DFT results

According to r2SCAN, zinc-blende GaAs (applied [110]–[001] shear of +1.5%) has an E(ε) − E(0) of 0.952 meV/atom and a σ_shear of 0.899 GPa.
According to GFN1-xTB (tight binding), SnGeSi4 in I-4m2 (under biaxial strain of -1.5% in the (001) plane) has an E(ε) − E(0) of 3.474 meV/atom and a mean biaxial stress (tension positive) of -1.582 GPa.
According to rVV10, Ga2SeS in P3m1 (+1.5% uniaxial strain along [1-100]) has an E(ε) − E(0) of 1.403 meV/atom and a uniaxial tensile stress (negative in compression) of 1.254 GPa.
At the GAM level, Mg3Zn3S2Te3Se in Cm (+1% uniaxial deformation along [010]) shows an E(ε) − E(0) of 0.422 meV/atom and a uniaxial tensile stress (negative in compression) of 0.533 GPa.
At the r2SCAN level, Ga6P2AsSb3 in P3m1 (+3.6% uniaxial deformation along [0001]) shows an E(ε) − E(0) of 11.95 meV/atom and a uniaxial tensile stress (negative in compression) of 4.238 GPa.
According to SevenNet-0 (machine-learned potential), CoNi2 in I4/mmm (+0.5% biaxial strain in the (001) plane) has an E(ε) − E(0) of 0.331 meV/atom and a mean biaxial stress (tension positive) of 0.966 GPa.
At the rSCAN level, Li5NBr2 in Immm (applied [010]–[100] shear of +1.12%) shows an E(ε) − E(0) of 0.167 meV/atom and a σ_shear of 0.277 GPa.
According to r2SCAN, Mg2Cd2Hg2TeS5 in C2 (+1.5% uniaxial deformation along [010]) has an E(ε) − E(0) of 0.439 meV/atom and a uniaxial tensile stress (negative in compression) of 0.369 GPa.